Computed values

[r2SCAN meta-GGA] substitutional Cl on the Al site at the RuAl(110)/Ti(0001) coincidence interface, substituting on the most compressed Al site, one solute atom per 1.26 nm², matched at 10:18 surface cells, rotated by 5.3°, Ti strained by -2.2% and -4.2% (remark: not checked against measurements; an idealized interface, with no sites tried inside the Ti): impurity segregation energy with respect to a substitutional lattice site in bulk RuAl (negative if bound) = -0.21 eV
[r2SCAN meta-GGA] Al-site Mn at the [1-10] symmetric tilt Σ3 (112) grain boundary in CsCl-type RuAl, replacing Al at the most compressed boundary site, coverage of one solute atom per 0.87 nm² (remark: not checked against measurements; the host has moments that may be an artifact): impurity segregation energy with respect to a substitutional lattice site in bulk RuAl (negative if bound) = -0.06 eV
[r2SCAN meta-GGA] Cu substituting for Ru at the metastable form of the coincidence interface of RuAl(110) with O-terminated α-quartz SiO2(0001), A = 1.26 nm² per solute, coincidence lattice of 10:6 surface meshes, azimuthal rotation 0°, SiO2 strained by 1.1% and -1% (remark: not checked against measurements; an idealized interface, with no sites tried inside the SiO2; the partner has distorted; the clean interface may be only metastable; the host has moments that may be an artifact; the interface was relaxed in a higher electronic state; the solute relaxes over 1 Å off that site): solute binding energy at the most stable site relative to a substitutional site in bulk RuAl, negative if bound = -1.18 eV
[r2SCAN meta-GGA] Co in place of Al at the RuAl(110) / TiN(111) (Ti-terminated) coincidence interface, Al-site substitutional solute 1.5 Å off the interface plane, 1 solute per 1.64 nm², 13:21 surface-cell ratio, 11.3° in-plane rotation, TiN under 1.7% and -1.2% strain (remark: not checked against measurements; an idealized interface, with no sites tried inside the TiN): impurity segregation energy with respect to a substitutional lattice site in bulk RuAl (negative if bound) = -0.20 eV
[r2SCAN meta-GGA] Cl replacing Ru at the coincidence heterointerface of RuAl(110) and the Si-terminated (111) face of 3C-SiC, solute at the most compressed of the Ru sites, 1.64 nm² of interface per solute, matching 13:20 surface unit cells, rotated 16.1°, SiC at 0.8% and -1.3% strain (remark: not checked against measurements; an idealized interface, with no sites tried inside the SiC; the host has moments that may be an artifact): impurity segregation energy with respect to a substitutional lattice site in bulk RuAl (negative if bound) = 0.15 eV